| Compound | Symmetry | Method | Remark | Result | measured |
|---|---|---|---|---|---|
| GeO2 | P1 | DSH | - | calculated band gap 8.73 eV | GeO2 (rutile, P42/mnm): band gap 4.68 eV |
| barium cadmium silver germanide BaCdAgGe2 | I-4m2 | PET-OMAD-S (machine-learned potential) | without LO-TO splitting | highest zone-center phonon 208 cm-1 | - |
| Sr-Cu-In compound SrCu2In2 | I4/mmm | r2SCAN+rVV10 | - | density of states within about 0.2 eV of the Fermi level 0.465 states/eV per atom | - |
| Lu2PdAg | P4/mmm | LDA+U+SOC | - | calculated band gap 0.00 eV | - |
| Rh-Au compound Rh5Au | P4/mmm | HSE06 | - | calculated band gap 0.00 eV | - |
| KTlInTaSe4 | I222 | rev-vdW-DF2 | - | volume 30.7 Å³/atom | - |
| Y2ZrAg3 | P-3m1 | HSE06 | - | density of states within about 0.2 eV of the Fermi level 0.834 states/eV per atom | - |
| Ni-Pt-Fe compound NiPt5Fe2 | I4/mmm | HSE06 | - | formation energy -0.49 eV/atom | - |